DFT results

At the r2SCAN meta-GGA level, the (10-10) surface of Hf5MoN6 in P-62m (9.2 Å film) shows a mean distance to the nearest neighbour of 2.154 Å, a distance between the film's outermost nuclei of 7.612 Å and a shortest distance between two atoms of 2.047 Å.